r²SCAN+rVV10 predicts that a C atom (bonded to O and 2 F) of gaseous carbonyl fluoride (COF2) (isolated molecule) has a bond length C-O of 1.17 Å and a bond length C-F of 1.32 Å. r²SCAN+rVV10//rev-vdW-DF2 predicts that MoOBr2 adsorbed on Mo(110) (remark: the same calculation in rev-vdW-DF2 missed its lab check; some starts fell apart, so it may be short-lived) has an adsorption energy (negative if bound) of -5.54 eV and a formation energy (against Mo(s), HBr(g), H2O(g) and H2(g)) of -4.75 eV. r²SCAN+rVV10 predicts that the etch step (*NH)(*O)2SiF + CH3F(g) → (*O)2SiF2···*NH(CH3) (CH3F adding across the Si-N back bond; NH in place of one of the site's O neighbours) on SiO2(101) (α-cristobalite) with a surface hydroxyl density of 4.9 nm⁻² in the form of single silanols (in-plane supercell area: 1.63 nm2) has a length of the new Si-F bond in the product of 1.62 Å and a length of the new N-C bond in the product of 1.51 Å. r²SCAN + T-matrix and Boltzmann transport predicts that the O_i defect in B3 aluminum arsenide (q = -2, without phonon-carrier scattering) (remark: this method missed its lab check on dopants that give free carriers; the defect's scattering is probably a little low) has a lattice thermal conductivity at 300 K (1e17 defects/cm³) of 100 W/(m K), a lattice thermal conductivity at 300 K (1e18 defects/cm³) of 96.4 W/(m K), a lattice thermal conductivity at 300 K (1e19 defects/cm³) of 74.0 W/(m K), a lattice thermal conductivity at 300 K (1e20 defects/cm³) of 33.8 W/(m K) and a lattice thermal conductivity at 300 K (1e21 defects/cm³) of 12.1 W/(m K). HISS predicts that an N vacancy with added F near the interface of pseudomorphic Al0.25Ga0.75N on GaN(0001) (d = 1.6 Å into GaN, interface 1: Ga-polar GaN(0001)/Al0.25Ga0.75N) (remark: one site in one model; not checked against measurements) has a passivation reaction energy (negative if exothermic) exchanging atoms with F2 molecules (Fermi level at mid-gap of GaN) of -4.68 eV and a passivation reaction energy (negative if exothermic) from HF, releasing 1/2 H2 (Fermi level at mid-gap of GaN) of -1.63 eV. PBEsol ΔSCF on r²SCAN+rVV10 geometries predicts that an Al atom (bonded to 3 Br) of gaseous aluminium tribromide (AlBr3) (isolated molecule) (remark: its lab check passed, but lacked some of these elements) has a core-level Al 2p3/2 binding-energy shift (relative to Al bonded to 3 Cl in gaseous AlCl3) of -0.36 eV. HSE06//r²SCAN+rVV10 gives the reaction HBr(g) → HBr(surface, split or whole) on rearranged bare β-Ga2O3(010) after HBr adsorption to a coverage of 5.1 nm⁻² (in-plane supercell area: 1.37 nm2) (remark: not checked against measurements; a rebuilt layer, which a real surface needn't reach) a mean reaction energy (from zero up to this coverage) of -1.96 eV and a mean reaction energy (from 2.9 per nm² up to this coverage) of -1.40 eV. rev-vdW-DF2 gives Zr(NMe2)4 adsorbed on bare Rh(111) (intact molecule, surface coverage 1.01 nm^-2) a shortest bond from adsorbate Zr to surface Rh of 2.79 Å. HSE06 ΔSCF on r²SCAN geometries gives an In atom (neighbours O at 2.03, 2.04, 2.07 and 2.25 Å; nearest metal Ga at 3.25 Å) in amorphous InGaZnO4 with a low mass density of 4.75 g cm⁻³ (melt-quench model no. 3, without defects) (remark: not checked against measurements; a learned potential made the glass) a core-level In 3d binding-energy shift (relative to its element's mean in the defect-free film) of 0.43 eV. ωB97M-V//ωB97X-D3(BJ) predicts that the gas-phase dissociation As2H4⁻ → AsH2⁻ + AsH2 (parent molecule: diarsane) (remark: not checked against measurements) has a dissociation energy at 0 K of 0.83 eV. PBE0-D3(BJ)//ωB97X-D3(BJ) predicts that the gas-phase dissociative electron attachment e⁻ + Zr(O)H → ZrO + H⁻ (remark: not checked against measurements; a ground state's spin is unsure) has a thermochemical threshold energy at 0 K of 2.18 eV. DFT-PBEsol gives S solute in the Σ19 (331)/[1-10] symmetrical tilt grain boundary of fcc Cu (Γ = 1/1.11 atoms/nm²) (remark: the same calculation in r2SCAN missed its lab check) a segregation energy from a substitutional site in bulk Cu (negative if bound) (most stable site) of -0.63 eV. r²SCAN+rVV10 gives one Au atom on suspended single-layer h-BN with a double vacancy (at the transition state for crossing the sheet) a deformation energy of the sheet of 1.28 eV. ωB97M-V with measured sublimation enthalpies and rev-vdW-DF2's formation energy of the solid gives the reaction Ni(dmap)2(g) + 2 SiH3N(CH3)2(g) → NiSi2(s) + CH3N(CH3)CH2C(CH3)O(g) + CH3CHCH2(g) + 3 CH3NCH2(g) + 4 H2(g) + H2O(g) (dmap: 1-dimethylamino-2-propoxide) (remark: this method missed its lab check) a reaction enthalpy at 298 K of 2.61 eV. DFT-r2SCAN predicts that wurtzite Al0.67Sc0.33N with Zn on 12.5% of the cation sites and compensating vacancies on 4.17% of the N sites (stress-free, one quasi-random Al26Sc16Zn6N46 cell) has a static permittivity perpendicular to c (at fixed strain) of 10.07 and a static permittivity along c (at fixed strain) of 14.60. DFT-HSE06 predicts that the Ru_i defect in wurtzite gallium nitride (P6_3mc) (in the lowest-lying minimum on its diffusion path) (remark: not checked against measurements) has a lowest principal value of the elastic dipole (positive if it expands the crystal) (charge +2, Fermi level at the valence band top) of 7.9 eV, a middle principal value of the elastic dipole (positive if it expands the crystal) (charge +2, Fermi level at the valence band top) of 20.7 eV and a highest principal value of the elastic dipole (positive if it expands the crystal) (charge +2, Fermi level at the valence band top) of 20.7 eV. transition-state theory with Eckart tunneling on r²SCAN-D4//ωB97X-D3(BJ) predicts that the metathesis reaction Si(OCH3)4 + Si2H6 → SiH(OCH3)3 + CH3OSiH2SiH3 in the gas phase (remark: not checked against measurements) has a log10 of the rate constant in cm³ molecule⁻¹ s⁻¹ (100 °C, high-pressure limit) of -30.6, a log10 of the rate constant in cm³ molecule⁻¹ s⁻¹ (200 °C, high-pressure limit) of -27.4, a log10 of the rate constant in cm³ molecule⁻¹ s⁻¹ (300 °C, high-pressure limit) of -25.2 and a log10 of the rate constant in cm³ molecule⁻¹ s⁻¹ (400 °C, high-pressure limit) of -23.7. rev-vdW-DF2 predicts that the elementary step CH3C(C)C(CH2)O* + O* → CH3C(C)C(CH)O* + OH* on Ru(0001) (remark: not checked against measurements) has a reaction energy (each species adsorbed separately) of 0.77 eV. RPBE//rev-vdW-DF2 gives the surface reaction CH3CH* → CH2CH* + H* on the Ni-terminated δ-Ni2Si(100) surface (axes b < a < c) (remark: not checked against measurements) a reaction energy (each species adsorbed separately) of 0.05 eV. ωB97M-V//r²SCAN+rVV10 gives the reaction AlCl3(py)2* + 3 H* (on O) → Al vacancy holding 3 H + AlCl3(py)2(g) (py = pyridine) at a top Al atom (originally bonded to 3 O) on clean α-Al2O3(0001) (in-plane supercell area: 1.37 nm2) (remark: not checked against measurements; a state may be metastable; crowded by its periodic images) a desorption energy of the etch product of 2.78 eV. HSE06 ΔSCF on r²SCAN geometries gives a hydroxyl's O at interstitial H (charge -1; with two electrons trapped on metals) in amorphous In-Ga-Zn oxide (In:Ga:Zn = 1:1:4) (remark: a learned potential made the glass; most sites may ionize in a larger cell; some sites aren't minima in HSE06; some sites include a lasting rearrangement of the glass; most sites are probably less stable than at charge +1) a scatter (1σ) of the core-level O 1s binding-energy shift (over 16 sites) of 0.61 eV. rev-vdW-DF2 predicts that SiHCl(ads) → SiH(ads) + Cl(ads) on Si-terminated CoSi2(111) (remark: the barrier may be too low, as DFT didn't follow the whole path) has a Si-Cl distance in the transition state (breaking bond) of 3.05 Å, a magnitude of the transition state's imaginary frequency (rigid slab) of 66 cm-1, a net Bader charge on the adsorbate in the transition state of -0.42 e and a zero-point correction to the forward barrier of -0.04 eV. PBEsol at r²SCAN's lattice gives the P_Si defect in 4H-silicon carbide (4H phase, +1 charge state, C_3v configuration) a mean distance from P to 4 C neighbours (for the defect's P) of 1.819 Å. r²SCAN-D4//ωB97X-D3(BJ) predicts that the gas-phase reaction SiCl3(CH2CH2CH3) + SiH3OH → SiCl2(OSiH3)(CH2CH2CH3) + HCl (second reactant: a molecular model of a lone silanol, in its smallest model; surface modeled: silica) (remark: not checked against measurements) has a reaction enthalpy at 298 K of -33.9 kJ/mol. DFT-r2SCAN gives an interstitial Li atom in amorphous hydrogenated silicon nitride, a-SiN:H, containing 20 at.% H (E_F = E_g/2 above the VBM) (remark: not checked against measurements; the glass is a bond-switching model) a most stable charge state of 1 e. RPBE predicts that the coincidence interface of Si-terminated NiSi2(111) with Ta-terminated WC-type TaN(0001) (matched at 7:12 surface cells, rotated by 10.9°, TaN strained by -1% and -1%) (remark: not checked against measurements; an idealized interface) has a work of cleaving inside the NiSi2, leaving its interfacial layer attached of 1.57 J/m². scalar-relativistic ωB97M-V predicts that a pair of neutral Be and Cr atoms in vacuum (lowest electronic state found, unrestricted calculation) (remark: unlike r2SCAN's) has a net number of unpaired spins (1.3 Å apart) of 2. scalar-relativistic r²SCAN predicts that a pair of neutral Ru and Sb atoms in vacuum (lowest electronic state found, unrestricted calculation) has an expectation value of S² (0.35 Å apart) of 0.77, an expectation value of S² (0.4 Å apart) of 3.78, an expectation value of S² (0.45 Å apart) of 3.77, an expectation value of S² (0.5 Å apart) of 8.76, an expectation value of S² (0.6 Å apart) of 3.76 and an expectation value of S² (0.7 Å apart) of 0.76. RPBE on r²SCAN geometries gives the Al_i defect in tetragonal molybdenum disilicide (I4/mmm) (remark: not checked against measurements; may not be converged with the cell's size; it pushes an atom of Si off its site) a solution energy (against bulk Al) of 4.84 eV. r²SCAN+rVV10//rev-vdW-DF2 predicts that the reaction Ti(N(CH3)2)2Cl2(g) + 4 SiHCl3(g) → TiSi2(s) + 2 SiCl4(g) + 2 CH3NCH2(g) + 6 HCl(g) (remark: this method missed its lab check, putting depositions too far uphill) has an electronic reaction energy of 8.13 eV, a reaction free energy with each gas at 1 bar (200 °C) of 4.73 eV, a reaction free energy with each gas at 1 bar (300 °C) of 4.12 eV and a reaction free energy with each gas at 1 bar (400 °C) of 3.49 eV. r²SCAN+rVV10 gives an isolated slab with 6 metal-atom layers built from bulk non-polar Pbcn HfO2 in the (001) orientation (reference cell for hkl: 4.9 × 5.7 × 5.2 Å, adsorbate loading per face: 2 H2O per 28 Å²) (remark: not checked against measurements) an effective coordination number in cation layer 1 (counted from the surface, mean of both faces) of 5.9, an effective coordination number in cation layer 2 (counted from the surface, mean of both faces) of 5.9 and an effective coordination number in cation layer 3 (counted from the surface, mean of both faces) of 5.9. DFT-PBEsol gives 6.25 cat.% La-doped tetragonal HfO2 (P42/nmc) with 1.56% compensating plus 1.56% uncompensated vacancies on the O sites (fully relaxed, single Hf30La2O62 SQS) (remark: the same calculation in r2SCAN+rVV10 missed its lab check; the tetragonal cell is distorted, and is tetragonal only on average) a mean static permittivity (at fixed strain) of 35.0, a lowest principal static permittivity (at fixed strain) of 24.7, a middle principal static permittivity (at fixed strain) of 32.9 and a highest principal static permittivity (at fixed strain) of 47.4.